Computed values

tetragonal Ba2HFI2 in P-4m2, #115
functional: optB88-vdW
elastic stiffness coefficient c33: 39.55 GPa
elastic stiffness coefficient c44: 20.96 GPa
Poisson's ratio (Hill): 0.277
polycrystalline longitudinal sound velocity: 3.323 km/s
transverse acoustic velocity vT in polycrystalline form: 1.847 km/s
Debye temperature from elastic constants: 199.6 K

tetragonal FrNa2AsO4 in I-42m, #121
functional: DFT (PBEsol)
elastic stiffness coefficient c33: 57.46 GPa
elastic stiffness coefficient c44: 15.08 GPa
Poisson's ratio (Hill): 0.310
polycrystalline longitudinal sound velocity: 3.732 km/s
transverse acoustic velocity vT in polycrystalline form: 1.956 km/s
Debye temperature from elastic constants: 252.4 K

trigonal Ge3Si2C in P3m1, #156
functional: DFT (LDA)
elastic stiffness coefficient c33: 238.8 GPa
elastic stiffness coefficient c44: 62.26 GPa
Poisson's ratio (Hill): 0.229
HV (empirical estimate): 9.934 GPa
polycrystalline longitudinal sound velocity: 6.424 km/s
transverse acoustic velocity vT in polycrystalline form: 3.808 km/s

trigonal NbW3S2Se6 in P3m1, #156
functional: rVV10
elastic stiffness coefficient c33: 58.18 GPa
elastic stiffness coefficient c44: 12.21 GPa
Poisson's ratio (Hill): 0.254